Computed values

When the gas-phase reaction Ti(MeCp)(OiPr)3 → Ti(MeCp)(OH)(OiPr)2 + propene is calculated with transition-state theory on PBE0-D3(BJ) (remark: not checked against measurements), the log10 of the high-pressure-limit rate constant in s⁻¹ at 200 °C is -14.1, the log10 of the high-pressure-limit rate constant in s⁻¹ at 300 °C is -9.3 and the log10 of the high-pressure-limit rate constant in s⁻¹ at 400 °C is -5.9.
When a C atom (in C4H4; bonded to H and C, and to 3 W of the surface) of reacted thiophene (split into C4H4 (on W) and S (on W)) on bare W(110) (coverage 0.88 per nm²) is calculated with r2SCAN ΔSCF on r2SCAN+rVV10 geometries (remark: its lab check passed, but had no case like this; other products may be lower), the C 1s core-level binding energy (CLBE, Fermi-level reference, aligned to one measured peak) is 283.73 eV.
We ran rev-vdW-DF2 on r2SCAN+rVV10 geometries on one Cu atom on free-standing pristine monolayer 1H-WSe2, at 4% biaxial tension (remark: not checked against measurements) and found that its barrier to cross the sheet from its landing position is 1.03 eV.
We ran r2SCAN+rVV10 on Si(111) bearing one Cl per top Si atom, following adsorption of 6.9 Cl per nm² (cell area 1.15 nm²) (remark: a rebuilt layer, which a real surface needn't reach; from a provisional projection) and found that its average ICOHP of the intact Si–Si back bonds before surface modification, for a lifted surface Si that binds 1 added Cl is -5.52 eV and its ⟨ICOHP⟩ of intact backbonds to Si after modification (lifted surface Si bound to 1 added Cl) is -5.06 eV.
When a Hf atom (bonded to 4 O) of gaseous tetrakis(tert-butoxo)hafnium (Hf(OtBu)4) (isolated molecule) is calculated with r2SCAN ΔSCF on r2SCAN+rVV10 geometries (remark: its lab check passed, but lacked some of these elements; less sure for a transition metal in a compound), the EB(Hf 4f7/2) − EB(Hf 4f7/2 of Hf bonded to 4 Cl in gas-phase HfCl4) is -3.19 eV, the initial-state part of BE(Hf 4f7/2) − BE(4f7/2 of Hf bonded to 4 Cl in HfCl4 gas) is -3.15 eV and the final-state component ΔE_final of the Hf 4f7/2 shift from Hf bonded to 4 Cl in HfCl4 gas is -0.04 eV.
We ran r²SCAN on interstitial I in CuAl2 in I4/mcm (most stable site, I next to 8 Al and 4 Cu, host Al displaced off the lattice sites) and found that its q_Bader(I) is -1.18 e and its I Bader volume is 28.1 Å³.
We ran HSE06 on r2SCAN geometries on an O atom (bonded to 1 In and 3 Zn; 3.65 Å from the defect) at interstitial H (charge +1; as a hydroxyl; nearest metals Zn at 2.3 Å, Zn at 2.5 Å, In at 2.7 Å, Zn at 2.7 Å and In at 2.9 Å) in a-In-Zn-O (cation ratio In:Zn = 1:1) (remark: such values missed their lab check; a learned potential made the glass; includes a lasting rearrangement of the glass) and found that its C_Q(¹⁷O) is -1.63 MHz.
We ran PBEsol on rescaled r2SCAN geometries on a freestanding [100]-oriented nanowire, 1.06 nm in diameter, of niobium (Nb) in Im-3m (16 atoms/cell) (remark: this method missed its lab check on elements' work functions; run without spin, though it may be magnetic) and found that its workfunction ϕ is 3.87 eV.
We ran CCSD(T)//ωB97X-D3(BJ) on gaseous GeMe3I (name: iodotrimethylgermane) (remark: not checked against measurements; probably a little low, as the bonds to iodine come out too short) and found that its VDE of the anionic complex of weakly interacting fragments is 3.36 eV.
When a free-standing (101)-oriented film of polar orthorhombic HfO2 (Pmn21, 8 cation layers thick) (indexing cell: 3.4 × 5.1 × 3.8 Å, surfaces: bare, face naming: by as-cut polarization) is calculated with r2SCAN+rVV10 (remark: not checked against measurements; the film left that phase as it relaxed, and what it became depends on the search), the CN_eff (cation layer 1 from the polarization's positive face) is 4.8, the CN_eff (cation layer 2 from the polarization's positive face) is 5.9, the CN_eff (cation layer 3 from the polarization's positive face) is 6.4, the CN_eff (cation layer 4 from the polarization's positive face) is 6.6, the CN_eff (cation layer 5 from the polarization's positive face) is 6.8 and the CN_eff (cation layer 6 from the polarization's positive face) is 6.8.
We ran harmonic transition-state theory on rev-vdW-DF2 on splitting of Ti(CH3)(NH3)Cl3* into Ti(NH3)Cl3* + CH3* on the mixed nitrogen/titanium-terminated TiN(100) surface (remark: this method missed its lab check on barriers) and found that its log10 k_fwd (s⁻¹) at 200 °C is -0.7, its log10 k_fwd (s⁻¹) at 300 °C is 1.7, its log10 k_fwd (s⁻¹) at 400 °C is 3.4 and its log10 kb (s⁻¹ per site, unit coverages) at 300 °C is 6.6.
We ran r²SCAN on an O atom (bonded to 2 Ga and 1 Zn; to 1 In and 2 Ga without the defect; 3.92 Å from the defect) at interstitial H (charge -1; as a hydroxyl; nearest metals In at 2.6 Å, Ga at 2.6 Å, Ga at 3.1 Å, In at 3.3 Å and Ga at 3.4 Å) in low-density amorphous InGaZnO4 (5.53 g/cm³) (remark: not checked against measurements; a learned potential made the glass; metals trap two of the electrons, and in HSE06 such forms are almost never as stable as charge +1; without the cell's charged background, about 0.2 eV higher per unit of positive charge; with the core hole its sign may differ) and found that its initial-state oxygen 1s core-electron binding energy minus its mean value in the film without defects is 0.05 eV and its initial-state ΔBE(O 1s) vs. the same atom without the defect is -0.80 eV.
When P on Ga's site in beta-Ga2O3 in C2/m (in its lowest form at each charge) is calculated with r²SCAN (remark: not checked against measurements), the relaxation volume in charge state +2 with the Fermi level at the valence band maximum is -2.5 Å³, the relaxation volume ΔV_rel of the +2 charge state, Fermi energy at the conduction band edge is 11.9 Å³, the biaxial strain coefficient of the formation energy ((001) plane, tensile strain positive) in charge state +2, Fermi energy at the valence-band maximum is 33 meV/% and the dE_f/dε (uniaxial stress ∥ [100], tensile ε > 0, q = +2, EF = E_VBM) is -12 meV/%.
When the attack of HCl(aq) that breaks the Si–N bond of Si(OH)3-NH2 (a cluster representing silicon nitride) (3 additional explicit water molecules, 1 M preassociated etchant, associative pathway) is calculated with PBE0-D3(BJ)/SMD//B3LYP-D4 (remark: this method missed its lab check), the ΔG(separated reactants → reactant complex) at 25 °C is -31.2 kJ/mol, the Gibbs energy of activation Δ‡G for TS1 measured from the isolated reactants (formation of the Si-Cl bond, 25 °C) is -0.7 kJ/mol, the Gibbs free energy of the intermediate (adduct) relative to the separated reactants at 25 °C is -10.1 kJ/mol, the Gibbs free energy change ΔG on going from the separated reactants to the second TS (Si–N scission) at 25 °C is 24.5 kJ/mol and the free energy of the product complex with respect to the isolated reactants at 25 °C is -12.0 kJ/mol.
We ran r2SCAN-D4//ωB97X-D3(BJ) on the gas-phase dissociative electron attachment e⁻ + Zn(OEt) → Zn + OEt⁻ (remark: not checked against measurements) and found that its reaction threshold energy from thermochemistry at 0 K is -0.27 eV.
We ran detailed balance with unit sticking on optB88-vdW//rev-vdW-DF2 on dmbd adsorbed on Ru/Si-terminated CsCl-type RuSi(110) (dmbd: 2,3-dimethylbutadiene) (remark: the same calculation in rev-vdW-DF2 missed its lab check on binding energies) and found that its log10 of the desorption rate constant in s⁻¹ at 200 °C is 4.5, its log10 of the desorption rate constant in s⁻¹ at 300 °C is 6.9 and its log10 of the desorption rate constant in s⁻¹ at 400 °C is 8.7.